DFT (r2SCAN) run on mercury at the Σ9 (221)[11̄0] symmetric tilt grain boundary in fcc aluminum, solute on the roomiest Al site, 0.96 nm² of boundary per solute atom (remark: this method missed its lab check) finished: segregation energy from a substitutional site in bulk Al (negative if bound) = -0.42 eV
harmonic transition-state theory on rev-vdW-DF2 run on CH₂CO* → CH₂* + CO* on Mo(111) (remark: this method missed its lab check on barriers) finished: log10 of the forward rate constant in s⁻¹ (200 °C) = 8.0, log10 of the forward rate constant in s⁻¹ (300 °C) = 8.8, log10 of the forward rate constant in s⁻¹ (400 °C) = 9.5, log10 of the backward rate constant in s⁻¹ (300 °C, per site at unit coverages) = 7.6, log10 of the reaction probability per collision from the gas (300 °C) = 0.0
DFT-PBEsol run on CoSi (cobalt monosilicide) (P2₁3, #198), Co-site Nb (remark: not checked against measurements; it's magnetic in only some functionals) finished: formation energy relative to that of Nb's most stable site (extreme Co-rich limit, where a native defect costs no energy) = 3.41 eV, formation energy relative to that of Nb's most stable site (extreme Si-rich limit, where a native defect costs no energy) = 0.00 eV, formation energy relative to that of Nb's most stable site (chemical potentials midway between their two extremes) = 1.38 eV
r²SCAN+rVV10 run on a-Al₂O₃ (7.2 OH/nm²), reaction O-H* + MoO2Cl2 → O-MoO2Cl* + HCl at a full inhibitor layer of 1,3-diisopropylimidazol-2-ylidene (bound by IiPr → IiPr*; 0.9 per nm²), surface cell area 1.11 nm² (remark: one patch of a glass that a learned potential made; the slab has a lower form) finished: reacting H-Cl distance at the transition state = 1.53 Å, reacting Mo-O distance at the transition state = 1.88 Å, reacting O-H distance at the transition state = 1.24 Å, reacting Mo-Cl distance at the transition state = 2.94 Å
r²SCAN+rVV10//rev-vdW-DF2 run on loss of one O atom from adsorbed RuO₄ to the Ru(0001) surface, leaving RuO₃* and O*, at an oxygen precoverage of 9.8 atoms per nm², supercell area of 1.02 nm² (remark: the same calculation in rev-vdW-DF2 missed its lab check on clean surfaces' barriers; the saddle has no imaginary mode on a rigid slab; the layer rearranges into a higher form than its reference, and a lower one may exist; it binds differently on the clean surface; the clean surface's value is doubtful) finished: energy of the transition state less that on the clean surface, both relative to the gas = 2.46 eV
LAK on r²SCAN geometries run on low-density amorphous structure of InGaZnO₄ at 4.75 grams per cubic centimetre, O atom (bonded to 3 In; 2.68 Å from the defect) at interstitial H (charge -1; as H on metal; nearest metals Ga at 1.7 Å, In at 2.0 Å, In at 2.4 Å, In at 3.2 Å and Ga at 3.4 Å) (remark: such values missed their lab check; a learned potential made the glass; usually not the lowest form at this charge) finished: quadrupole coupling C_Q of ¹⁷O = 3.36 MHz
r²SCAN+rVV10 run on single Sn atom on S-deficient freestanding monolayer GaS, one S atom removed from the top surface, landing site when arriving from above (remark: this method missed its lab check) finished: height above the sheet's mid-plane = 3.28 Å
rev-vdW-DF2 run on adlayer of CH₂CHCH₂ on Si-terminated IrSi(011) (axes b < a < c), supercell area of 1.57 nm² (remark: at best metastable in rev-vdW-DF2; a forced packing, past saturation) finished: work function (8.3 per nm²) = 4.27 eV, mean Bader charge per adsorbate (8.3 per nm²) = -0.46 e
TASK on r²SCAN geometries run on P42/mnm phase of SnO₂ in which antimony substitutes for 3.12% of the tin atoms (8.6×10²⁰ dopants per cm³), regularly spaced neutral dopants, constrained to the pristine r2SCAN cell, no SO coupling (remark: the same calculation in HSE06 missed its lab check) finished: optical effective mass along c (undoped host with as many electrons in rigid bands) = 0.343 m_e, optical effective mass perpendicular to c (undoped host with as many electrons in rigid bands) = 0.415 m_e
r²SCAN+rVV10 run on vacuum-separated Hf₀.₅Zr₀.₅O₂ (010) slab containing 6 cation planes and constructed from the antipolar orthorhombic structure (space group Pbca), bare slab biaxially strained by +3%, Hf and Zr on alternating cation planes, indices based on a 10.0 × 5.2 × 5.1 Å unit cell (remark: not checked against measurements; it may have no barrier to the lower form; only metastable) finished: mean bond length of O bound to 2 cations (at the face with the higher vacuum level) = 1.96 Å, mean Bader charge of O bound to 2 cations (at the face with the higher vacuum level) = -1.21 e, mean bond length of O bound to 3 cations (at the face with the higher vacuum level) = 2.16 Å, mean Bader charge of O bound to 3 cations (at the face with the higher vacuum level) = -1.35 e
ωB97X-D3(BJ) run on gaseous GeH2Et2, name: diethylgermane finished: Ge-H distance (center to ligand) = 1.545 Å, Ge-C distance (center to ligand) = 1.957 Å, C-Ge-C angle = 110 degrees, smallest C-Ge-H angle = 109 degrees, largest C-Ge-H angle = 110 degrees, H-Ge-H angle = 108 degrees
r²SCAN+rVV10 run on NH₂/NH₃-terminated AlN(0001), with NH₂ on 3/4 and NH₃ on 1/4 of the topmost Al atoms, reaction N-H* + HfCl4 → N-HfCl3* + HCl, surface cell area 1.00 nm² (remark: the polar slab has an unscreened field) finished: Hf-N distance at the transition state (a bond that the reaction forms) = 2.30 Å, N-H distance at the transition state (a bond that the reaction breaks) = 1.54 Å, Hf-Cl distance at the transition state (a bond that the reaction breaks) = 3.63 Å, lower bound on the transition state's imaginary frequency = 380 cm-1, zero-point correction to the transition-state energy (relative to the separated reactants) = -0.09 eV
transition-state theory on HSE06-D3(BJ)//r²SCAN+rVV10 run on a-SiO₂ (4.1 OH/nm²), bis(acetylacetonato)dicarbonylruthenium adsorbed, surface cell area 1.45 nm² (remark: not checked against measurements; one patch of a glass that a learned potential made; the slab has a lower form) finished: Arrhenius activation energy of molecular desorption (250 °C) = 1.29 eV, log10 of the rate constant of molecular desorption in s⁻¹ (150 °C) = 5.1, log10 of the rate constant of molecular desorption in s⁻¹ (250 °C) = 8.1, log10 of the rate constant of molecular desorption in s⁻¹ (350 °C) = 10.0, log10 of the rate constant of molecular desorption in s⁻¹ (450 °C) = 11.5
r²SCAN+rVV10 run on Mo(NtBu)2(NMe2)2 adsorbed on Si(100)-(2×1), with one Cl on each dimer atom, adsorbed without dissociation, 0.42/nm² (remark: not checked against measurements; the gap nearly closes, so it's sensitive to the cell and method) finished: adsorption energy (negative if bound) = -0.61 eV
r²SCAN+rVV10 run on Si(OEt)4 adsorbed on bare monoclinic HfO2(-111), coverage 0.76 per nm², intact finished: shortest bond from adsorbate O to surface Hf = 2.23 Å, shortest bond from adsorbate Si to surface O = 1.74 Å, largest change in Si-O bond length on adsorption = 0.121 Å, largest change in C-O bond length on adsorption = 0.024 Å
LAK on r²SCAN geometries run on a-In–Ga–Zn–O with cation ratio In:Ga:Zn = 4:2:3, O atom (bonded to 1 In and 2 Zn; to 1 In and 3 Zn without the defect; 2.92 Å from the defect) at an O vacancy holding one H (charge +1; as H on metal; the missing O was bonded to 3 In and 1 Zn; nearest metals In at 2.1 Å, In at 2.3 Å, Zn at 2.3 Å, In at 2.4 Å and Zn at 3.2 Å) (remark: such values missed their lab check; a learned potential made the glass) finished: quadrupole coupling C_Q of ¹⁷O = 3.97 MHz
PW6B95-D3(BJ)//ωB97X-D3(BJ) run on gas-phase silyl group transfer between MoOCl₄ and Si₂Cl₆ producing MoO(SiCl₃)Cl₃ and SiCl₄ (remark: not checked against measurements) finished: reaction enthalpy at 298 K = -53.3 kJ/mol
ωB97M-V//ωB97X-D3(BJ) run on gas-phase dissociation WMe4⁺ → WMe3 + CH3⁺ (remark: not checked against measurements) finished: dissociation energy at 0 K = 6.13 eV
DFT (r2SCAN) run on wurtzite Al0.75Sc0.25N with Si on 6.25% of the cation sites and compensating vacancies on 2.08% of the cation sites, (0001) film at 0% biaxial strain, one quasi-random Al32Sc12Si3N48 cell, single domain (remark: not checked against measurements) finished: piezoelectric constant e33 = 2.14 C/m², piezoelectric constant e31 = -0.56 C/m², piezoelectric constant e15 = -0.26 C/m², piezoelectric constant e31,f of a clamped film = -1.59 C/m²
harmonic transition-state theory on r²SCAN+rVV10//rev-vdW-DF2 run on CH₃CCHCCH₃* dissociation into CH₃CCH* and CH₃C* on the Al/Ni-terminated NiAl(110) surface (remark: the same calculation in rev-vdW-DF2 missed its lab check on barriers) finished: log10 of the forward rate constant in s⁻¹ (200 °C) = 4.9, log10 of the forward rate constant in s⁻¹ (300 °C) = 6.3, log10 of the forward rate constant in s⁻¹ (400 °C) = 7.3, log10 of the backward rate constant in s⁻¹ (300 °C, per site at unit coverages) = 2.8
DFT (r2SCAN) run on amorphous gallium zinc oxide with an atomic Ga:Zn ratio of 2:1, O atom (bonded to 3 Ga; 3.60 Å from the defect) at interstitial H (charge +1; as a hydroxyl; nearest metals Ga at 2.2 Å, Ga at 2.3 Å, Ga at 2.6 Å, Ga at 2.8 Å and Ga at 3.4 Å) (remark: not checked against measurements; a learned potential made the glass; without the cell's charged background, about 0.2 eV higher per unit of positive charge; with the core hole its sign may differ) finished: initial-state O 1s binding-energy shift (relative to its element's mean in the defect-free film) = 0.08 eV, initial-state O 1s binding-energy shift (relative to the same atom without the defect) = 0.06 eV
LAK ΔSCF on r²SCAN geometries run on a-In–Ga–Zn–O with cation ratio In:Ga:Zn = 4:1:1, O atom (of a hydroxyl; neighbours In at 2.10 Å (which has 5 O), In at 2.13 Å (5 O); H at 1.014 Å; 1.01 Å from the defect) at interstitial H (charge -1; as a hydroxyl; nearest metals In at 2.4 Å, In at 2.4 Å, In at 2.5 Å, In at 2.9 Å and Ga at 3.0 Å) (remark: a learned potential made the glass; metals trap two of the electrons, and in HSE06 such forms are almost never as stable as charge +1; includes a lasting rearrangement of the glass; without the cell's charged background, about 0.2 eV higher per unit of positive charge) finished: core-level O 1s binding-energy shift (relative to its element's mean in the defect-free film) = 1.35 eV
rev-vdW-DF2 run on the reaction Ta(NH3)I3* → Ta(NH2)I3* + H* on N-terminated ε-TaN(10-11) (remark: this method puts whole depositions too far uphill) finished: reaction energy (each species adsorbed separately) = -1.21 eV
HISS run on self-trapped holes (a peroxide at charge +2) in amorphous In-Ga-Zn oxide (In:Ga:Zn = 10:1:1), on atoms within a few Å of an O site at the top of the valence band, originally bonded to Zn at 1.87 Å, In at 2.05 Å, In at 2.32 Å, Fermi level at the conduction band minimum, against the perfect film (remark: a learned potential made the glass; not checked against measurements, and a related check on crystals missed; one site in one model) finished: formation energy (charge +2) = 3.12 eV